* Si(100)-(2×1), with one OH and one H on each dimer, and every OH on the same side of the row, band of the N-C stretch of CH2 bonded to C and N (mixed with the N-C stretch of CH3 bonded to N; skeletal bend at Hf bonded to three N and O; one mode per cell) at the reacting site after the step O-H* + Hf(NEtMe)4 → O-Hf(NEtMe)3* + HNEtMe, 1.2 nm² cell: r2SCAN+rVV10 (remark: the product may have lower forms) harmonic vibrational wavenumber ν̃ 1159 cm-1
* Q³ α-cristobalite SiO₂(101) surface (4.9 SiOH nm⁻²), gain peak (mostly the antisymmetric deformation of CH3 bonded to Ga) in the infrared difference spectrum (after less before, reacting groups only, field normal to the surface, 20 cm-1 line width) of the step O-H* + GaMe3 → O-GaMe2* + CH4, cell area 1.6 nm²: r2SCAN+rVV10 (remark: such values missed their lab check in r2SCAN+rVV10; the product may have lower forms) harmonic vibrational wavenumber ν̃ 1449 cm-1
* monoclinic HfO2 (space group P21/c), S on O's site next to Si on Hf's site, charge 0, at a 4-fold site of O, C1 symmetry, local vibrational mode: the only one, mainly a stretch of O-Si: RPBE at r2SCAN's lattice (remark: its lab check passed, but had no case like this; may lie within the host's longitudinal optical band) ω_harm 819 cm-1
* β-Si3N4(0001) with 6.0 NH2 and 6.0 NH per nm², band of the twist of NH2 bonded to Mo and Si (mixed with the wag of NH2 bonded to Mo and Si; one mode per cell) at the reacting site after the step Mo(CO)6 → Mo(CO)5* + CO, 1.5 nm² cell: r2SCAN+rVV10 (remark: such values missed their lab check in r2SCAN+rVV10; the product may have lower forms) harmonic vibrational wavenumber ν̃ 1086 cm-1